| formula | space group | case | method | remark | result |
|---|---|---|---|---|---|
| MoVAs4(010) surface | Cm, monoclinic | 6.5 Å slab | hybrid DFT (HSE06) | doubtful: it includes the strain energy of another functional's geometry | γ_surf 1.55 J/m^2 |
| NiRu4Y5(101) surface | P4/mmm, tetragonal | 13.2 Å slab | MACE-MPA-0 (machine-learned potential) | - | γ_surf 1.59 J/m^2 |
| Pb5Sn3Ca4Eu2 | C2, monoclinic | - | DFT (PBEsol) | - | DOS within ~0.4 eV of EF 1.212 states/eV per atom; spin polarisation in the vicinity of the Fermi level 60.92 %; highest spin moment of any atom 6.874 μ_B; mixing energy relative to EuCa2Sn4 and EuCa2Pb4 in the Immm structure 3.644 meV atom⁻¹ |
| Al3Ga3SbP2As3 | Cm, monoclinic | - | DFT (PBEsol) | - | empirical Vickers hardness estimate 6.264 GPa; speed of sound (longitudinal, polycrystalline) 5.477 km s⁻¹; transverse elastic wave velocity in the polycrystal 3.127 km s⁻¹; elastic-constant Debye temperature TD 364.9 K |
| Ga3In3As2Sb4 | Pmm2, orthorhombic | Ga-site Zn (Zn_Ga) (site 1 of 3), 1 of 6 replaced | mBEEF | doubtful: it includes the strain energy of another functional's geometry | substitution energy E_sub 0.47 eV |
| Al5Se8 | - | (001) slab, roughly 10 angstroms thick | TM | - | vacuum work function 5.74 eV |
| ordered Ba1.5Sr2.5CaZn | Imm2, orthorhombic | - | PET-OMat-S (machine-learned potential) | - | transverse elastic wave velocity in the polycrystal 1.601 km s⁻¹; elastic-constant Debye temperature TD 147.3 K |
| CaRbCl3(101) surface | P4/mbm, tetragonal | 4.4 Å slab | DFT (PBEsol) | - | calculated Eg^dir 5.282 eV |
| Ti2N | P-3m1, trigonal | neutral Ti self-interstitial (Ti_i), in the nitrogen-rich limit, using a cell of 27 atoms | DFT (r2SCAN) | doubtful | formation energy E_f 7.10 eV |
| ordered Hf0.5Ti0.5PtSe4 | C2, monoclinic | - | r2SCAN+D3(BJ) | - | length of lattice vector a 12.28 Å; cell length b 7.085 Å; unit-cell parameter c 6.348 Å |
| AlPd5Ta | P4/mmm, tetragonal | neutral Al monovacancy (V_Al), 28-atom simulation cell, with respect to the elemental phases | MS1 | doubtful: it includes the strain energy of another functional's geometry | formation energy E_f 2.90 eV |
| SnHgCa | P6_3mc, hexagonal | - | r2SCAN-L | - | DOS within ~0.2 eV of EF 0.136 states/eV per atom |
| SnCoU(10-10) surface | P-62m, hexagonal | 6.0 Å slab | DFT (PBEsol) | - | DOS within ~0.2 eV of EF 2.128 states/eV per atom; spin polarisation in the vicinity of the Fermi level 63.59 % |
| RhRb3Cl2F4 | C2/m, monoclinic | - | hybrid DFT (HSE06) | - | mass density 3.205 g cm⁻³; average distance from each atom to its closest neighbor 2.292 Å; length of lattice vector a 11.55 Å; cell length b 6.568 Å; unit-cell parameter c 7.207 Å; conventional unit cell angle β 106.5 degrees |
| HfZr3Ti4N4 | Pm | neutral Zr interstitial, 24-atom cell, from the pure elements | PET-OMat-S (machine-learned potential) | - | formation energy E_f 4.67 eV |
| GeS | P3m1 | sheet, 2 layers | r2SCAN+rVV10 | - | cleavage energy 0.31 J/m^2 |